Computed values

| Formula | Method | Remark | Result |
|---|---|---|---|
| Al(CH3CH(CH2)CH3)3 adsorbed on Al/Cu-terminated θ-CuAl2(101) | rev-vdW-DF2 | some starts fell apart, so it may be short-lived | ΔZPE of adsorption -0.03 eV; net charge of the adsorbed species by Bader analysis -0.22 e; work function change upon adsorption at one adsorbate per 1.88 nm² -0.05 eV; harmonic ν_max of the adsorbate 3018 cm-1 |
| [CH3][N]1[SiH]2[N]([CH3])[C]12[CH3] adsorbed on Ni/Si-terminated NiSi(010) (axes b < a < c) | rev-vdW-DF2 | a pose with a barely broken bond is lower; some starts fell apart, so it may be short-lived | ΔZPE of adsorption 0.05 eV; net charge of the adsorbed species by Bader analysis -0.66 e; work function change upon adsorption at one adsorbate per 1.16 nm² -0.90 eV; harmonic ν_max of the adsorbate 3033 cm-1 |